Calculated properties

| crystal | space group | method | remark | result |
|---|---|---|---|---|
| Cr6TiHfC4N4 | #2 | r²SCAN+rVV10 | doubtful: it includes the strain energy of another functional's geometry | energy of formation -0.43 eV/atom |
| Gd2Pd4SiGe3 | Amm2 | DFT-PBEsol | - | mean distance from Ge to its 5 nearest neighbours 2.479 Å |